orthorhombic Zn2Sn (space group Cmcm) by r2SCAN => distance between nearest zinc atoms 2.67 angstrom, nearest-neighbour Zn–Sn distance 2.79 angstrom
orthorhombic Cu3O4 (space group Ibam) by r2SCAN => nearest-neighbour Cu–O distance 1.87 angstrom
triclinic C7H8N2O8 (space group P-1) by r2SCAN+rVV10 => nearest-neighbour H–O distance 0.98 angstrom, nearest-neighbour C–H distance 1.08 angstrom, nearest-neighbour C–O distance 1.21 angstrom, nearest-neighbour C–N distance 1.33 angstrom
orthorhombic BaMg2Ni (space group Cmcm) by r2SCAN => nearest-neighbour Mg–Ni distance 2.72 angstrom, nearest-neighbour Ba–Ni distance 3.16 angstrom
tetragonal AlRhO4 (space group I4_1md) by r2SCAN => nearest-neighbour Al–O distance 1.86 angstrom, nearest-neighbour Rh–O distance 1.92 angstrom
TiRhIn (space group P-62m) by r2SCAN => nearest-neighbour Rh–In distance 2.67 angstrom, nearest-neighbour Ti–Rh distance 2.82 angstrom
tetragonal Hf5Co2Ir (space group I4/mcm) by r2SCAN => distance between nearest cobalt atoms 2.39 angstrom, nearest-neighbour Hf–Co distance 2.55 angstrom, nearest-neighbour Hf–Ir distance 2.79 angstrom
KCeZnSe3 (space group Cmcm) by r2SCAN+rVV10 => nearest-neighbour Zn–Se distance 2.43 angstrom, nearest-neighbour Ce–Se distance 2.96 angstrom, nearest-neighbour K–Se distance 3.33 angstrom
tetragonal NiCuZnAl (space group P4mm) by r2SCAN => nearest-neighbour Ni–Al distance 2.44 angstrom, nearest-neighbour Ni–Zn distance 2.51 angstrom, nearest-neighbour Cu–Zn distance 2.53 angstrom
tetragonal Y2ScPdO (space group P4/mmm) by r2SCAN => nearest-neighbour Sc–O distance 2.09 angstrom, nearest-neighbour Y–O distance 2.40 angstrom, nearest-neighbour Y–Pd distance 3.18 angstrom
tetragonal BaAgSe2 (space group P4/mmm) by r2SCAN+rVV10 => nearest-neighbour Ag–Se distance 2.59 angstrom, nearest-neighbour Ba–Se distance 3.37 angstrom
orthorhombic Li2HfSe2S (space group Immm) by r2SCAN => nearest-neighbour Li–S distance 2.56 angstrom, nearest-neighbour Hf–S distance 2.58 angstrom, nearest-neighbour Li–Se distance 2.59 angstrom